We ran PBEsol on r2SCAN+rVV10 geometries on an anatase cell of 8 TiO2 units with magnesium replacing 1 of the titanium atoms and 2 H in the interstices (lowest in energy of the arrangements tried, cell shape and volume relaxed, space group P1, parent anatase cell axes with a ≤ b) (remark: not checked against measurements) and found that its average a-axis dynamical effective charge of oxygen is -3.00 e, its site-averaged b-axis Born effective charge of oxygen is -2.99 e, its mean oxygen Born dynamical charge along c is -2.45 e, its average a-axis dynamical effective charge of hydrogen is 0.81 e, its site-averaged b-axis Born effective charge of hydrogen is 0.79 e and its mean hydrogen Born dynamical charge along c is 0.42 e.
When NaTaO3 with the perovskite structure (space group Pnma, zero stress, pseudocubic axes with a ≤ b ≤ c) is calculated with PBEsol on r2SCAN+rVV10 geometries (remark: not checked against measurements), the average a-axis dynamical effective charge of oxygen is -3.13 e, the site-averaged b-axis Born effective charge of oxygen is -3.13 e and the mean oxygen Born dynamical charge along c is -3.14 e.
When CaZrO3 with the perovskite structure (P21/m film in (001) orientation, strained -1% along both in-plane directions, a ≤ b in the pseudocubic basis) is calculated with PBEsol on r2SCAN+rVV10 geometries (remark: not checked against measurements), the average a-axis dynamical effective charge of oxygen is -2.77 e, the site-averaged b-axis Born effective charge of oxygen is -2.69 e and the mean oxygen Born dynamical charge along c is -2.75 e.
We ran PBEsol on r2SCAN+rVV10 geometries on rutile TiO2 with 2 Y for Ti and 1 O vacancy in 8 formula units (lowest arrangement found, (001) film at -2% biaxial strain, space group Imm2, the ideal rutile cell's axes a ≤ b) (remark: not checked against measurements) and found that its average a-axis dynamical effective charge of oxygen is -2.62 e, its site-averaged b-axis Born effective charge of oxygen is -2.62 e and its mean oxygen Born dynamical charge along c is -2.98 e.
We ran PBEsol on r2SCAN+rVV10 geometries on a rutile cell of 8 TiO2 formula units with 1 Ti replaced with Dy and 1 H inserted interstitially (most stable ordering identified (P1), optimized at zero stress, undistorted rutile axes labeled so that a ≤ b) (remark: not checked against measurements) and found that its average a-axis dynamical effective charge of oxygen is -2.77 e, its site-averaged b-axis Born effective charge of oxygen is -2.80 e, its mean oxygen Born dynamical charge along c is -3.27 e, its average a-axis dynamical effective charge of hydrogen is 0.86 e, its site-averaged b-axis Born effective charge of hydrogen is 0.45 e and its mean hydrogen Born dynamical charge along c is 0.36 e.
We ran PBEsol on r2SCAN+rVV10 geometries on SrTiO3 with the perovskite structure ((111) film clamped to the lattice of SrMoO3, space group Cc, pseudocubic axes a ≤ b ≤ c) (remark: not checked against measurements; functionals give different space groups) and found that its average a-axis dynamical effective charge of oxygen is -3.07 e, its site-averaged b-axis Born effective charge of oxygen is -3.11 e and its mean oxygen Born dynamical charge along c is -3.12 e.
We ran PBEsol on r2SCAN+rVV10 geometries on TiO2:Al (rutile, 2 Al_Ti + 1 V_O in 8 f.u.) (lowest-energy configuration found, (101) film coherently strained to RuO2, space group P1, ideal rutile axes) (remark: not checked against measurements) and found that its average a-axis dynamical effective charge of oxygen is -2.59 e, its site-averaged b-axis Born effective charge of oxygen is -2.52 e and its mean oxygen Born dynamical charge along c is -3.02 e.
When a rutile cell of 8 TiO2 formula units with substitution of 2 Y for Ti and 2 F for O (most stable ordering identified (P1), optimized at zero stress, undistorted rutile axes labeled so that a ≤ b) is calculated with PBEsol on r2SCAN+rVV10 geometries (remark: not checked against measurements; the rutile cell is partly reconstructed), the average a-axis dynamical effective charge of oxygen is -2.40 e, the site-averaged b-axis Born effective charge of oxygen is -2.54 e, the mean oxygen Born dynamical charge along c is -3.06 e, the average a-axis dynamical effective charge of fluorine is -1.49 e, the site-averaged b-axis Born effective charge of fluorine is -1.45 e and the mean fluorine Born dynamical charge along c is -1.68 e.
When rutile TiO2 with 1 Sc for Ti and 1 interstitial H in 8 formula units (lowest arrangement found, stress-free, space group P1, the ideal rutile cell's axes a ≤ b) is calculated with PBEsol on r2SCAN+rVV10 geometries (remark: not checked against measurements), the average a-axis dynamical effective charge of oxygen is -2.86 e, the site-averaged b-axis Born effective charge of oxygen is -2.90 e, the mean oxygen Born dynamical charge along c is -3.37 e, the average a-axis dynamical effective charge of hydrogen is 0.82 e, the site-averaged b-axis Born effective charge of hydrogen is 0.49 e and the mean hydrogen Born dynamical charge along c is 0.40 e.
When a superlattice of alternating rutile TiO2 and SnO2 layers in the (001) orientation (alternating blocks of 2 and 1 cation planes, no applied stress, P21/c, directions indexed on the ideal rutile cell, taking a ≤ b) is calculated with PBEsol on r2SCAN+rVV10 geometries (remark: not checked against measurements; the rutile cell can't hold a distortion that may lower it), the average a-axis dynamical effective charge of oxygen is -2.76 e, the site-averaged b-axis Born effective charge of oxygen is -2.79 e and the mean oxygen Born dynamical charge along c is -3.18 e.
When TiO2:Sc (rutile, 2 Sc_Ti + 1 V_O in 8 f.u.) (most stable configuration found, (001)-oriented film, -2% in-plane biaxial strain, Imm2 symmetry, axes of the ideal rutile cell (a ≤ b)) is calculated with PBEsol on r2SCAN+rVV10 geometries (remark: not checked against measurements), the average a-axis dynamical effective charge of oxygen is -2.76 e, the site-averaged b-axis Born effective charge of oxygen is -2.76 e and the mean oxygen Born dynamical charge along c is -3.11 e.
We ran PBEsol on r2SCAN+rVV10 geometries on a cell of 16 MgO formula units in the NaCl structure with 4 Ba substituting for Mg (one quasirandom arrangement, vanishing stress tensor, sp. gr. P1, pseudocubic directions labeled so that a ≤ b ≤ c) (remark: not checked against measurements; the rock-salt cell is probably only metastable; the rock-salt cell is partly reconstructed) and found that its average a-axis dynamical effective charge of oxygen is -2.15 e, its site-averaged b-axis Born effective charge of oxygen is -2.18 e and its mean oxygen Born dynamical charge along c is -2.11 e.
We ran PBEsol on r2SCAN+rVV10 geometries on LaYbO3 with the perovskite structure (space group Pnma, zero stress, pseudocubic axes with a ≤ b ≤ c) (remark: not checked against measurements) and found that its average a-axis dynamical effective charge of oxygen is -2.72 e, its site-averaged b-axis Born effective charge of oxygen is -2.72 e and its mean oxygen Born dynamical charge along c is -2.53 e.
When the 16-formula-unit anatase TiO2 cell containing 2 Al_Ti and 1 oxygen vacancy (V_O) (one SQS supercell relaxed to zero stress, P1 symmetry, parent anatase axes, a ≤ b) is calculated with PBEsol on r2SCAN+rVV10 geometries (remark: not checked against measurements), the average a-axis dynamical effective charge of oxygen is -3.06 e, the site-averaged b-axis Born effective charge of oxygen is -2.88 e and the mean oxygen Born dynamical charge along c is -2.67 e.
When SrSnO3 with the perovskite structure (space group Pnma, zero stress, pseudocubic axes with a ≤ b ≤ c) is calculated with PBEsol on r2SCAN+rVV10 geometries (remark: not checked against measurements), the average a-axis dynamical effective charge of oxygen is -2.26 e, the site-averaged b-axis Born effective charge of oxygen is -2.28 e and the mean oxygen Born dynamical charge along c is -2.28 e.
When TiO2:Mg (rutile, 1 Mg_Ti + 1 V_O in 8 f.u.) (lowest-energy config. found, (110) film strained to match RuO2, s.g. P1, ideal rutile axes a ≤ b) is calculated with PBEsol on r2SCAN+rVV10 geometries (remark: not checked against measurements; for one orientation of the dopants), the average a-axis dynamical effective charge of oxygen is -2.79 e, the site-averaged b-axis Born effective charge of oxygen is -2.82 e and the mean oxygen Born dynamical charge along c is -3.09 e.
We ran PBEsol on r2SCAN+rVV10 geometries on perovskite-phase CaTiO3 with 1 magnesium and 2 tantalum co-substituted for titanium in every 8 formula units (lowest-energy config. found, stress = 0, SG P1, pseudocubic a ≤ b ≤ c) (remark: not checked against measurements) and found that its average a-axis dynamical effective charge of oxygen is -2.87 e, its site-averaged b-axis Born effective charge of oxygen is -2.88 e and its mean oxygen Born dynamical charge along c is -2.82 e.
We ran PBEsol on r2SCAN+rVV10 geometries on a rutile cell of 8 TiO2 formula units with 1 Ti replaced with Be and 2 H inserted interstitially (most stable ordering identified (P1), optimized at zero stress, undistorted rutile axes labeled so that a ≤ b) (remark: not checked against measurements; the rutile cell is partly reconstructed) and found that its average a-axis dynamical effective charge of oxygen is -2.68 e, its site-averaged b-axis Born effective charge of oxygen is -2.69 e, its mean oxygen Born dynamical charge along c is -3.01 e, its average a-axis dynamical effective charge of hydrogen is 0.68 e, its site-averaged b-axis Born effective charge of hydrogen is 0.68 e and its mean hydrogen Born dynamical charge along c is 0.58 e.
We ran PBEsol on r2SCAN+rVV10 geometries on TiO2:Dy (rutile, 2 Dy_Ti + 1 V_O in 8 f.u.) (lowest-energy config. found, stress = 0, s.g. Imm2, ideal-rutile axes a ≤ b) (remark: not checked against measurements) and found that its average a-axis dynamical effective charge of oxygen is -2.61 e, its site-averaged b-axis Born effective charge of oxygen is -2.61 e and its mean oxygen Born dynamical charge along c is -3.01 e.
When perovskite CdZrO3 (stress-free, space group R3c, pseudocubic axes a ≤ b ≤ c) is calculated with PBEsol on r2SCAN+rVV10 geometries (remark: not checked against measurements), the average a-axis dynamical effective charge of oxygen is -2.76 e, the site-averaged b-axis Born effective charge of oxygen is -2.76 e and the mean oxygen Born dynamical charge along c is -2.76 e.
When KNbO3 with the perovskite structure (orthorhombic Amm2 film, (001) epitaxy, isotropic in-plane strain +1%, pseudocubic b ≥ a) is calculated with PBEsol on r2SCAN+rVV10 geometries (remark: not checked against measurements), the average a-axis dynamical effective charge of oxygen is -2.84 e, the site-averaged b-axis Born effective charge of oxygen is -2.84 e and the mean oxygen Born dynamical charge along c is -3.34 e.
When a superlattice of alternating rutile TiO2 and SiO2 layers in the (101) orientation (alternating 1 and 3 cation layers, zero stress, space group P21, axes of the ideal rutile cell) is calculated with PBEsol on r2SCAN+rVV10 geometries (remark: not checked against measurements), the average a-axis dynamical effective charge of oxygen is -2.22 e, the site-averaged b-axis Born effective charge of oxygen is -2.24 e and the mean oxygen Born dynamical charge along c is -2.37 e.
We ran PBEsol on r2SCAN+rVV10 geometries on TiO2 in the rutile structure with Ge occupying 1 of the Ti sites in 8 formula units (epitaxial (001) film, -2% misfit strain, C2/m phase, ideal rutile frame with a ≤ b) (remark: not checked against measurements) and found that its average a-axis dynamical effective charge of oxygen is -3.07 e, its site-averaged b-axis Born effective charge of oxygen is -3.07 e and its mean oxygen Born dynamical charge along c is -3.54 e.
When a superlattice of alternating rutile TiO2 and ZrO2 layers in the (110) orientation (alternating 1 and 3 cation layers, stress-free, space group Pm, axes of the ideal rutile cell with a ≤ b) is calculated with PBEsol on r2SCAN+rVV10 geometries (remark: not checked against measurements), the average a-axis dynamical effective charge of oxygen is -2.77 e, the site-averaged b-axis Born effective charge of oxygen is -2.77 e and the mean oxygen Born dynamical charge along c is -3.14 e.
When BaSnO3 with the perovskite structure (stress-free, space group Pm-3m, pseudocubic axes a ≤ b ≤ c) is calculated with PBEsol on r2SCAN+rVV10 geometries (remark: not checked against measurements), the average a-axis dynamical effective charge of oxygen is -2.40 e, the site-averaged b-axis Born effective charge of oxygen is -2.40 e and the mean oxygen Born dynamical charge along c is -2.40 e.
We ran PBEsol on r2SCAN+rVV10 geometries on anatase TiO2 with 1 La for Ti and 1 interstitial H in 8 formula units (lowest arrangement found, stress-free, space group P1, the ideal anatase cell's axes a ≤ b) (remark: not checked against measurements) and found that its average a-axis dynamical effective charge of oxygen is -3.04 e, its site-averaged b-axis Born effective charge of oxygen is -2.80 e, its mean oxygen Born dynamical charge along c is -2.69 e, its average a-axis dynamical effective charge of hydrogen is 0.96 e, its site-averaged b-axis Born effective charge of hydrogen is 0.30 e and its mean hydrogen Born dynamical charge along c is 0.37 e.
When LaScO3 with the perovskite structure (space group Pnma, zero stress, pseudocubic axes with a ≤ b ≤ c) is calculated with PBEsol on r2SCAN+rVV10 geometries (remark: not checked against measurements), the average a-axis dynamical effective charge of oxygen is -2.67 e, the site-averaged b-axis Born effective charge of oxygen is -2.80 e and the mean oxygen Born dynamical charge along c is -2.80 e.
When perovskite LaYO3 (stress-free, space group Pnma, pseudocubic axes a ≤ b ≤ c) is calculated with PBEsol on r2SCAN+rVV10 geometries (remark: not checked against measurements), the average a-axis dynamical effective charge of oxygen is -2.76 e, the site-averaged b-axis Born effective charge of oxygen is -2.76 e and the mean oxygen Born dynamical charge along c is -2.52 e.
We ran PBEsol on r2SCAN+rVV10 geometries on PbHfO3 with the perovskite structure (R3c, cell relaxed at zero pressure, pseudocubic frame with a ≤ b ≤ c) (remark: not checked against measurements) and found that its average a-axis dynamical effective charge of oxygen is -3.06 e, its site-averaged b-axis Born effective charge of oxygen is -3.06 e and its mean oxygen Born dynamical charge along c is -3.06 e.
We ran PBEsol on r2SCAN+rVV10 geometries on an anatase cell of 8 TiO2 units with scandium replacing 2 of the titanium atoms and 2 Li in the interstices (most stable configuration found, cell and ions fully relaxed, P-1 symmetry, ideal anatase axes (a ≤ b)) (remark: not checked against measurements; functionals give different space groups) and found that its average a-axis dynamical effective charge of oxygen is -2.95 e, its site-averaged b-axis Born effective charge of oxygen is -2.89 e, its mean oxygen Born dynamical charge along c is -2.61 e, its average a-axis dynamical effective charge of lithium is 0.90 e, its site-averaged b-axis Born effective charge of lithium is 0.86 e and its mean lithium Born dynamical charge along c is 0.92 e.
When SrTiO3 with the perovskite structure ((111) film at +3% biaxial strain, space group Cc, pseudocubic axes a ≤ b ≤ c) is calculated with PBEsol on r2SCAN+rVV10 geometries (remark: not checked against measurements), the average a-axis dynamical effective charge of oxygen is -2.93 e, the site-averaged b-axis Born effective charge of oxygen is -2.99 e and the mean oxygen Born dynamical charge along c is -3.00 e.
We ran PBEsol on r2SCAN+rVV10 geometries on a superlattice of alternating rutile TiO2 and HfO2 layers in the (110) orientation (alternating blocks of 2 and 1 cation planes, no applied stress, P-1, directions indexed on the ideal rutile cell, taking a ≤ b) (remark: not checked against measurements; the rutile cell can't hold a distortion that may lower it) and found that its average a-axis dynamical effective charge of oxygen is -2.76 e, its site-averaged b-axis Born effective charge of oxygen is -2.74 e and its mean oxygen Born dynamical charge along c is -3.37 e.